AMSET without the carriers' screening of phonons (r2SCAN's bands fitted to HSE06's, with spin-orbit coupling) predicts that Cd2SeS [P3m1, No. 156] has a Fröhlich scattering fraction for electrons in the impurity-free crystal at 600 K of 96 %, a best-to-worst-axis S²σ ratio at 600 K from AMSET, at the electron concentration that maximizes the best-axis S²σ of 1.1, a maximum n-type power factor along the best axis at 600 K (AMSET) of 3.7 μW/(cm K²), an n-type electrical conductivity from AMSET at a carrier density of 10¹⁹ cm⁻³ and T = 600 K of 133 S/cm and an electron mobility at n = 10¹⁹ cm⁻³ and 600 K (AMSET) of 83 cm² V⁻¹ s⁻¹.